First-principles data

Calculations on NiY4Se3 in Cmmm, #65 with DFT (r2SCAN) yield a closest Y–Ni contact distance of 2.73 angstrom and a closest Y–Se contact distance of 2.88 angstrom.

With DFT (r2SCAN), we obtain for Gd2SrF8 in C2/m, #12 a closest Gd–F contact distance of 2.28 angstrom and a closest Sr–F contact distance of 2.53 angstrom.

Calculations on InAg2BaSe4 in I-42m, #121 with r²SCAN+rVV10 yield a closest In–Se contact distance of 2.60 angstrom, a closest Ag–Se contact distance of 2.65 angstrom and a closest Ba–Se contact distance of 3.34 angstrom.

With DFT (r2SCAN), we obtain for AmBaKO4 in I4mm, #107 a closest Am–O contact distance of 2.01 angstrom, a closest Ba–O contact distance of 2.59 angstrom and a closest K–O contact distance of 2.66 angstrom.

Calculations on CdNa2Se2 in P3m1, #156 with r²SCAN+rVV10 yield a closest Cd–Se contact distance of 2.66 angstrom and a closest Na–Se contact distance of 2.70 angstrom.

With DFT (r2SCAN), we obtain for La5YIn4 in P4/mmm a closest La–In contact distance of 3.39 angstrom and a closest La–Y contact distance of 3.70 angstrom.

With DFT (r2SCAN), we obtain for Pr5O4(TeO3)2Br3 in C2/m a closest Te–O contact distance of 1.84 angstrom, a closest Pr–O contact distance of 2.31 angstrom and a closest Pr–Br contact distance of 3.18 angstrom.

With DFT (r2SCAN), we obtain for Al2AuPdTi2 in P-6m2, #187 a closest Au–Al contact distance of 2.54 angstrom, a closest Pd–Al contact distance of 2.54 angstrom and a closest Ti–Ti contact distance of 2.75 angstrom.

With r²SCAN+rVV10, we obtain for AlGeSe in R-3m, #166 a closest Ge–Ge contact distance of 2.40 angstrom, a closest Al–Ge contact distance of 2.44 angstrom and a closest Al–Se contact distance of 2.47 angstrom.

With DFT (r2SCAN), we obtain for LaRh2Zn2 in I4/mmm a closest Zn–Zn contact distance of 2.45 angstrom, a closest Rh–Zn contact distance of 2.48 angstrom and a closest La–Rh contact distance of 3.21 angstrom.

Calculations on Sc4Ag3Au in P4/mmm with DFT (r2SCAN) yield a closest Sc–Au contact distance of 2.93 angstrom and a closest Sc–Ag contact distance of 2.95 angstrom.

Calculations on C12H32Se2Si4 in P-1, #2 with r²SCAN+rVV10 yield a closest C–H contact distance of 1.09 angstrom, a closest Si–C contact distance of 1.88 angstrom and a closest C–Se contact distance of 1.96 angstrom.

With DFT (r2SCAN), we obtain for Al4OsAcSi2 in P4/mmm, #123 a closest Si–Si contact distance of 2.38 angstrom, a closest Os–Al contact distance of 2.53 angstrom and a closest Ac–Si contact distance of 3.25 angstrom.

Calculations on Ni2Dy5Sb in I4/mcm, #140 with DFT (r2SCAN) yield a closest Ni–Ni contact distance of 2.82 angstrom, a closest Dy–Ni contact distance of 2.83 angstrom and a closest Dy–Sb contact distance of 3.25 angstrom.

With DFT (r2SCAN), we obtain for Ba2ScO3Br in P4/nmm a closest Sc–O contact distance of 1.96 angstrom, a closest Ba–O contact distance of 2.63 angstrom and a closest Ba–Br contact distance of 3.27 angstrom.

With DFT (r2SCAN), we obtain for TlMnSeF2 in P4/mmm a closest Mn–F contact distance of 2.05 angstrom, a closest Mn–Se contact distance of 2.75 angstrom and a closest Tl–Se contact distance of 2.90 angstrom.

Calculations on Fe3Te2 in Ibam, #72 with r²SCAN+rVV10 yield a closest Fe–Fe contact distance of 2.35 angstrom and a closest Fe–Te contact distance of 2.70 angstrom.

Calculations on GaCu2Sc in P63/mmc, #194 with DFT (r2SCAN) yield a closest Cu–Ga contact distance of 2.51 angstrom and a closest Sc–Cu contact distance of 2.70 angstrom.

Calculations on C5H7CdCl2N3O3 in P-1, #2 with r²SCAN+rVV10 yield a closest H–Cl contact distance of 2.30 angstrom and a closest Cd–Cl contact distance of 2.57 angstrom.

Calculations on C14Cl10 in P-1, #2 with r²SCAN+rVV10 yield a closest C–C contact distance of 1.38 angstrom and a closest C–Cl contact distance of 1.71 angstrom.

Calculations on PaLiSeS2 in P21/m, #11 with DFT (r2SCAN) yield a closest Li–S contact distance of 2.39 angstrom, a closest Li–Se contact distance of 2.60 angstrom and a closest Pa–S contact distance of 2.68 angstrom.

Calculations on AuLaSrSi3 in Fmmm, #69 with DFT (r2SCAN) yield a closest Si–Si contact distance of 2.34 angstrom, a closest Au–Si contact distance of 2.46 angstrom, a closest La–Si contact distance of 3.22 angstrom and a closest Sr–Au contact distance of 3.31 angstrom.

With DFT (r2SCAN), we obtain for HfPtGa in P-62m a closest Pt–Ga contact distance of 2.59 angstrom and a closest Hf–Pt contact distance of 2.81 angstrom.

With DFT (r2SCAN), we obtain for Ir2NiFe3 in Cmmm, #65 a closest Fe–Ir contact distance of 2.55 angstrom and a closest Fe–Ni contact distance of 2.55 angstrom.

With DFT (r2SCAN), we obtain for ScAgP2O7 in C2, #5 a closest P–O contact distance of 1.51 angstrom, a closest Sc–O contact distance of 2.09 angstrom and a closest Ag–O contact distance of 2.33 angstrom.

Calculations on Cs2KRhF6 in Fm-3m with DFT (r2SCAN) yield a closest Rh–F contact distance of 1.99 angstrom, a closest K–F contact distance of 2.54 angstrom and a closest Cs–F contact distance of 3.22 angstrom.

Calculations on ScNi2Pt in P4/mmm with DFT (r2SCAN) yield a closest Ni–Pt contact distance of 2.68 angstrom and a closest Sc–Ni contact distance of 2.68 angstrom.

Calculations on Pd2Ca3P4 in C2/m, #12 with DFT (r2SCAN) yield a closest P–P contact distance of 2.23 angstrom, a closest Pd–P contact distance of 2.31 angstrom and a closest Ca–P contact distance of 3.05 angstrom.

Calculations on Rh2Mg3Si3 in Pnma, #62 with DFT (r2SCAN) yield a closest Rh–Si contact distance of 2.34 angstrom and a closest Mg–Si contact distance of 2.73 angstrom.

With r²SCAN+rVV10, we obtain for UHg2Se2 in C2/m, #12 a closest Hg–Hg contact distance of 2.88 angstrom and a closest U–Se contact distance of 2.89 angstrom.

Calculations on Cu2CoSn3S8 in R-3m with DFT (r2SCAN) yield a closest Cu–S contact distance of 2.31 angstrom, a closest Co–S contact distance of 2.40 angstrom and a closest Sn–S contact distance of 2.56 angstrom.

With r²SCAN+U, we obtain for NiNaHP2O7 in P-1, #2 a closest H–O contact distance of 1.05 angstrom, a closest P–O contact distance of 1.50 angstrom, a closest Ni–O contact distance of 2.03 angstrom and a closest Na–O contact distance of 2.36 angstrom.